First-principles data

| Compound | Symmetry | Case | Theory | Remark | Result |
|---|---|---|---|---|---|
| wurtzite zinc(II) oxide | - | beryllium dopant on a zinc site (BeZn), charge-neutral | DFT-r2SCAN | - | distance of the beryllium atom from its nominal lattice position 0.02 Å |
| Si(110) slab with H atoms on the remaining surface sites | - | gain peak (mostly the Ge-H stretch of GeH bonded to Ge and two Si) in the infrared difference spectrum (after less before, reacting groups only, field normal to the surface, 20 cm-1 line width) of the step Si2H6(g) → Si2H5* + H* (at two bonded surface atoms (bare Ge and bare Ge)), 1.3 nm² supercell | r2SCAN+rVV10 | not checked against measurements; this method's intensities are noisy on Si and Ge, and weak ones by twofold or more; the product may have lower forms | increase in infrared intensity per cell (equivalent single line of the same height) 11 km/mol |
| uncovered (110) face of tungsten | - | surface W atom (bonded to 10 W, and to 2 C of the adsorbate; 0.1 Å above the adsorbate-free surface's top heavy atom; one of 2 alike) beside intact adsorbed benzene, areal coverage of 0.88 per square nanometer | r2SCAN on r2SCAN+rVV10 geometries | - | Q$_{Bader}$ of W (ground state) 0.32 e; q$_{Bader}$(W) with the core hole (hole charge included) -0.28 e |
| lithium–beryllium neutral-atom pair in isolation | - | lowest electronic state found, head-on collision, vs. center-of-mass energy | scalar-relativistic ωB97M-V | not checked against measurements | turning-point distance for a collision energy of 1 eV 1.761 Å; turning-point distance for a collision energy of 3 eV 1.431 Å; turning-point distance for a collision energy of 10 eV 0.968 Å; turning-point distance for a collision energy of 30 eV 0.628 Å; turning-point distance for a collision energy of 100 eV 0.3987 Å; turning-point distance for a collision energy of 300 eV 0.2311 Å |
| Ir(111) surface carrying 11.8 adsorbed sulfur atoms per nm², with no termination before adsorption | - | removal of one surface atom as Ir(g), surface unit cell of 0.76 nm² | rev-vdW-DF2//r2SCAN+rVV10 | not checked against measurements; a rebuilt layer, which a real surface needn't reach; an upper bound | minimum removal energy over the sites sampled, any ligands coming from the surface 8.38 eV |
| V_O defect in amorphous In-Ga-Zn oxide, In/Ga/Zn = 4/1/1 | - | realization no. 4 of the 174-atom cell, electron chemical potential at the CBM, atomic reference ½O$_{2}$ | DFT-HSE06 | a learned potential made the glass; not checked against measurements; corrected for the glass's own relaxation | formation energy of the energetically most favourable site, charge +2 0.97 eV |
| 4H-SiC | P63mc | N on C's site next to a vacancy of Si, 4H polytype, charge -1, spin 1, on the hexagonal site of C and the quasi-cubic site of Si, about Cs symmetry, nucleus: Si with 4 C at 1.82 to 1.90 Å, 1.82 Å from the atom with the most spin, mean of 2 alike, the higher in isotropic coupling's size of 2 such | PBEsol on HSE06 geometries | the isotropic part lacks core polarization | ²⁹Si Fermi contact term 10.8 MHz; ²⁹Si dipolar hyperfine coupling T (A∥ = a$_{iso}$ + 2T) -0.34 MHz |
| balanced reaction Ru(PF$_{3}$)$_{5}$(g) + 15 CH$_{3}$CH(CH$_{3}$)OH(g) ⟶ Ru(s) + 15 HF(g) + 5 PH$_{3}$(g) + 15 CH$_{3}$C(CH$_{3}$)O(g) | - | - | rev-vdW-DF2 | this method missed its lab check, putting depositions too far uphill | reaction energy without zero-point or thermal corrections 20.32 eV; free energy change of the reaction at 200 °C, 1 bar of each gas 2.74 eV; free energy change of the reaction at 300 °C, 1 bar of each gas -0.35 eV; free energy change of the reaction at 400 °C, 1 bar of each gas -3.45 eV |
| amorphous In-Ga-Zn oxide (In:Ga:Zn = 1:1:2) | - | O atom (bonded to 2 In, 1 Ga and 1 Zn; 3.69 Å from the defect) at an O vacancy holding two H (charge 0; as two H on metals; the missing O was bonded to 3 In and 1 Zn; nearest metals In at 2.1 Å, Zn at 2.3 Å, In at 2.5 Å, In at 2.6 Å and Zn at 3.4 Å) | DFT-r2SCAN | such values missed their lab check; a learned potential made the glass; includes a lasting rearrangement of the glass | ¹⁷O QCC (C_Q) -2.68 MHz; asymmetry η$_{Q}$ of the quadrupole coupling tensor 0.69 |
| gaseous Ga(allyl)⁺ | - | doublet, cation of: (allyl)gallium | ωB97X-D3(BJ) | - | Ga Hirshfeld charge 0.66 e; sum of Hirshfeld atomic charges over the allyl ligand 0.34 e; Hirshfeld ρ$_{s}$(Ga) 0.12; Hirshfeld spin population on the allyl ligand 0.88 |
| hydrogen–oxygen neutral-atom pair in isolation | - | most stable electronic state found, E = 0 for the dissociated atoms | scalar-relativistic Hartree-Fock | not checked against measurements | V(r = 0.6 Å) 6.007 eV; V(r = 0.7 Å) 0.428 eV; V(r = 0.8 Å) -2.027 eV |
| scandium trialuminide | Pm$\bar{3}$m, No. 221 | magnesium on an aluminum site at an antiphase domain boundary lying on (111), displacement vector 1/2[1$\bar{1}$0], relative to its bulk site | r2SCAN (VASP) | not checked against measurements | site energy at 1.1 Å from the fault center with 8 Al and 4 Sc neighbors 0.093 eV; site energy at 1.1 Å from the fault center with 9 Al and 3 Sc neighbors -0.292 eV; site energy at 3.5 Å from the fault center with 4 Sc and 8 Al neighbors 0.090 eV; site energy at 10.6 Å from the fault center with 4 Sc and 8 Al neighbors -0.003 eV |